Simulation summary

CoNi2Ag3Al6 in Pm, #6 / r2SCAN meta-GGA / Ag-site bond length averaged over the 14 nearest neighbours 2.846 Å
Ag2Cu2CrTe4 in C2/m, #12 / r2SCAN meta-GGA / Ag-site bond length averaged over the 14 nearest neighbours 3.287 Å